## AgInSe2 in Pna21, (010) surface, 4.3 Å film
HSEsol results
calculated band gap: 2.50 eV
expt.: bulk AgInSe2 (chalcopyrite, I-42d): band gap 1.24 eV

## BiSbSi2O7 in C2
DFT-r2SCAN results
remark: doubtful: the cell and its end members may not have kept one structure
mixing enthalpy with respect to C2/m Bi2Si2O7 and C2/m Sb2Si2O7: -7.166 meV atom⁻¹

## Ir2CoGe4 in C2/m, (001) surface, 11.1 Å film
DFT-HSE06 results
calculated band gap: 0.00 eV

## Ni4Sb2Y in P4_2/mnm, #136, neutral antimony antisite on the yttrium site (Sb_Y), supercell of 28 atoms
r2SCAN+SOC results
near-Fermi-level density of states (DOS, window half-width ≈ 0.4 eV): 0.763 states/eV per atom

## As2NaPtRb in C2/c, #15, neutral lithium interstitial defect (Li_i), supercell of 30 atoms
DFT-HSE06 results
calculated widest gap in the density of states around E_F: 0.705 eV
calculated highest occupied to lowest unoccupied eigenvalue gap: 0.000 eV

## PdPt2Sb2 in R-3m, #166, silicon-on-antimony substitution (Si_Sb), 1 out of 14
r2SCAN+SOC results
remark: doubtful: it includes the strain energy of another functional's geometry
substitutional energy: -0.26 eV

## PoHgSe2 in C2/m, sheet, 2 layers
r2SCAN+D3(BJ) results
VBM depth below vacuum: 5.01 eV

## AlNi2P (010) surface in P2_1/c, #14, d_slab = 13.6 Å
DFT-PBEsol results
calculated band gap: 0.00 eV

## wurtzite CSi, gold-on-silicon substitution (Au_Si), 1 out of 36
DFT-r2SCAN results
largest atomic spin magnetic moment: 0.429 μB

## Pd5SiY in P4/mmm, #123, neutral silicon vacancy (V_Si), supercell of 28 atoms
HISS results
near-Fermi-level density of states (DOS, window half-width ≈ 0.4 eV): 0.221 states/eV per atom

## CHfMoN in P31m, #157
DFT-HSE06 results
formation energy per atom: -0.51 eV per atom

## Pb3Zr5 in P6_3/mcm, #193, scandium-on-zirconium substitution (Sc_Zr) (8-fold site), 1 out of 20
SG4 results
remark: doubtful: it includes the strain energy of another functional's geometry
substitutional energy: -0.16 eV